When elpasolite Cs2F6NaTb is calculated with r2SCAN, the formation enthalpy is -3.60 eV/atom.
When the 155Gd Mössbauer resonance in elpasolite Br6Cs2GdLi is calculated with r2SCAN+rVV10, the Gd Mössbauer isomer shift with respect to a source in SmPd3 is 0.52 mm/s and the quadrupolar coupling constant at the Gd nucleus is 0.00 mm/s.
We ran r2SCAN+U on CeMoO8Zr2 (space group Cmmm, No. 65) and found that its formation enthalpy is -3.25 eV/atom.
When B5H2K3O10 (space group Fdd2, No. 43) is calculated with r2SCAN, the hole effective mass along the c axis is 4.8 m_e and the hole effective mass along a is 21 m_e.
We ran r2SCAN on BiGdO4 (space group P2_1/c, No. 14) and found that its magnetization M is 0.00 Bohr magnetons per atom.
We ran HSE06 on F6NiSn2 (space group C2/c, No. 15) and found that its theoretical minimum direct band gap is 4.41 eV and its theoretical band gap including spin-orbit coupling is 4.31 eV.
When AuCaPdY (space group Amm2, No. 38) is calculated with r2SCAN, the D(EF) with spin-orbit interaction is 0.56 per eV per atom.
We ran r2SCAN on Au2Pd3Sc (space group Cmmm, No. 65) and found that its D(EF) with spin-orbit interaction is 0.32 per eV per atom.
We ran HSE06 on Cl4Cs2F2U (space group P-1, No. 2) and found that its maximum absolute local magnetic moment on U (atomic-sphere integration) is 1.60 μB.
When Cs2Cu2O19Si8 (space group P2_1/m, No. 11) is calculated with r2SCAN shifted to the HSE06 gap, the direct absorption onset at α = 1 μm⁻¹ is 4.70 eV, the theoretical absorption onset relative to the band gap is 0.01 eV, the direct absorption onset at α = 10 μm⁻¹ is 4.70 eV, the α_dir(589 nm) is 0.00 per μm and the ideal solar cell efficiency for a 0.5 μm thick absorber with direct absorption only is 0.0 %.
We ran r2SCAN+U shifted to the HSE06 gap on MnO3Zr (space group R-3, No. 148) and found that its ordinary index no at 589 nm (E ⊥ c) is 2.12 and its refractive index at 589 nm for light polarized along c is 2.03.
We ran r2SCAN+U on Li4NpO5 (space group I4/m) and found that its largest magnetic moment from the spin density integrated over an atomic sphere is 1.00 μB.
When K3NpO9U2 (space group P-3m1, No. 164) is calculated with r2SCAN shifted to the HSE06 gap, the refractive index extrapolated to infinite wavelength is 1.98, the ε_inf is 3.91, the optical constant n at 589 nm is 2.02, the optical birefringence (λ → ∞) is 0.013, the birefringence Δn at 589 nm is 0.014 and the Abbe coefficient is 31.
When Sc3Zr5 (space group Cmmm, No. 65) is calculated with r2SCAN, the CIELAB lightness L* is 78, the CIELAB a* is 3, the b* is 3 and the CIELAB chroma is 4.
We ran r2SCAN on Ba2Cu4GaGe3 (space group P-4m2, No. 115) and found that its Cu–Ge nearest-neighbor distance is 2.51 Å, its Cu–Ga nearest-neighbor distance is 2.54 Å and its Ba–Ge nearest-neighbor distance is 3.37 Å.
We ran r2SCAN on Ge4La2NiZn3 (space group P-4m2, No. 115) and found that its Zn–Ge nearest-neighbor distance is 2.46 Å, its Ni–Ge nearest-neighbor distance is 2.50 Å and its La–Ni nearest-neighbor distance is 3.26 Å.